DFT results

1. NiAs-type IrSb: r2SCAN lowest zone-centre optic mode frequency (negative when imaginary) 49.99 1/cm
2. Ba3MgO in Pm-3m, +1% biaxial strain in the (001) plane: LDA DOS within ~0.2 eV of EF 1.025 states/eV per atom, total energy per atom referenced to zero strain 0.575 meV per atom, avg. in-plane stress (+ = tension) 0.303 GPa
3. SnGeTi2O6 in Pm, #6: LDA (remark: doubtful) electron effective mass m* 2.37 m₀
4. Pt2Cu5Ni in I4/mmm, #139: r2SCAN+SOC (remark: doubtful: the average over energy may be far from the value at the Fermi level itself, and can even change the other way) DOS within ~0.2 eV of EF 0.704 states/eV per atom